Simulation summary

α-quartz SiO2 in No. 154, Si self-interstitial, charge +2 | r²SCAN (remark: such values missed their lab check) | O 1s binding energy shift relative to defect-free bulk in the initial-state approximation (single atom 1.5 Å from the defect centre) 1.98 eV | initial-state O 1s ΔBE referenced to the defect-free host (1 atom, distance to defect center 2.1 Å, algebraic minimum over 2 nonequivalent sites at that distance) 1.85 eV | O 1s BE shift vs. defect-free bulk in the initial-state approximation (single atom 2.1 Å from the defect centre, higher-valued of 2 environments at this distance) 2.06 eV | O 1s binding energy shift relative to defect-free bulk in the initial-state approximation (single atom 2.3 Å from the defect centre) 1.87 eV | O 1s binding energy shift relative to defect-free bulk in the initial-state approximation (single atom 3.3 Å from the defect centre) 3.92 eV | initial-state O 1s ΔBE referenced to the defect-free host (1 atom, distance to defect center 3.8 Å, algebraic minimum over 2 nonequivalent sites at that distance) 2.88 eV
Ga1 In1 O4 Zn1 in No. 10, In-site vacancy, Ga and Zn ordered in rows, charge -1, spin 1, on the In site with 6 O at a mean 2.19 Å, about C2h symmetry, nucleus: In with 6 O at 2.15 to 2.21 Å, 3.82 Å from the atom with the most spin, mean of 2 alike | DD-PBE0 on HSE06 geometries (remark: this charge is never the stable one; the isotropic part lacks core polarization) | Fermi contact hyperfine parameter a of ¹¹⁵In -1.15 MHz | axial component of the ¹¹⁵In hyperfine tensor, (A∥ − a_iso)/2 0.20 MHz